DFT results

r2SCAN meta-GGA predicts that a Si dangling bond bonded to two O atoms and one Si atom near the interface between SiO2 and Si(110) (1.4 Å into the amorphous SiO2 from interface 1, total charge 0, reaction: Si• + H2O → Si-OH + H) (remark: one path at one site in one model; the released atom ends up bonded, not free; an end point may not be fully relaxed; the path dips below its start; not checked against measurements) has an EIS − E(DB⁰) − E(H2O, gas) of -0.30 eV.
HISS predicts that a near-interface C dangling bond with three Si neighbours in SiO2 on the polar 4H-SiC surfaces (0.8 Å into the 4H-SiC from interface 2, the C face, (000-1), of 4H-SiC against SiO2, total charge 0, reaction: C• + H2O → C-OH + H) (remark: one path at one site in one model; not checked against measurements) has an EIS − E(DB⁰) − E(H2O, gas) of 0.47 eV, an energy at the top of the minimum-energy path relative to the unreacted neutral dangling bond and isolated H2O of 3.16 eV and an energy of the reaction-path end point relative to the neutral dangling bond and H2O at infinite separation of 2.12 eV.